| formula | symmetry | theory | volume [Å³/atom] |
|---|---|---|---|
| Sc8AsP3Se4 | R-3m | PBEsol | 19.1 |